{"formula": "amorphous SiO2 with 4.1 OH per nm²", "case": "etch step (*O)2SiF(OH) + HF(g) + H2O(g) → (*O)SiF2(OH) + *OH + H2O(g) (HF breaking the Si-O back bond, with H2O as the proton's relay), at a site where one Si atom starts bonded to F at 1.59, O at 1.59, O at 1.61, O at 1.63 Å, 1.45 nm² cell", "xc": "RPBE//r2SCAN+rVV10", "remark": "r2SCAN+rVV10 missed its lab check on barriers; one patch of a glass that a learned potential made; one site of one small amorphous model; the reference surface relaxed to a lower form; the surface is metastable, as it has a lower form", "Ea from the adsorbed state [eV]": 0.64, "transition-state energy vs. reactants at infinite separation [eV]": 0.23, "reverse barrier height referenced to the adsorbed products [eV]": 0.49}
{"formula": "amorphous Ga-Zn mixed oxide with a molar Ga-to-Zn ratio of 2:1", "case": "O atom (bonded to 2 Ga and 1 Zn; to 2 Ga without the defect; 3.97 Å from the defect) at interstitial H (charge +1; as a hydroxyl; nearest metals Ga at 2.3 Å, Zn at 2.6 Å, Zn at 2.6 Å, Ga at 3.1 Å and Zn at 3.1 Å)", "xc": "LAK on r2SCAN geometries", "remark": "such values missed their lab check; a learned potential made the glass", "¹⁷O C_Q [MHz]": 4.89}